Ba2MoO4 (I4/mmm, #139), (001) slab, 20.2 Å film by HSE06 hybrid DFT → theoretical band gap 0.00 eV
RbK2P (Fm-3m, #225) by MS1 (remark: doubtful) → hole mass (harmonic mean over directions) 1.249 m_e
ordered GaP0.4Sb0.6 (Imm2, #44), (010) slab, 10.3 Å film by HLE16 → electron affinity 4.93 eV
Ag4SnSb (P4/mmm, #123) by r2SCAN+D3(BJ) → volume 19.9 Å³ per atom
TiV2 (Fd-3m, #227), substitutional niobium impurity at the titanium site (Nb_Ti), 1 in 8 by PET-OMAD-S (machine-learned potential) → substitution energy -0.17 eV
Ti4N3 (I4/mmm) by optB86b-vdW (remark: doubtful: it includes the strain energy of another functional's geometry) → formation energy -1.75 eV per atom
ordered Hg0.25Zn0.75Se (P3m1, #156), substitutional lithium impurity at the mercury site (LiHg), 1 in 4 by DFT (PBEsol) → substitution energy -1.34 eV
Hf3Ni4Si4 (Immm, #71) by r2SCAN+rVV10 → density of states within about 0.4 eV of the Fermi level 0.342 states/eV per atom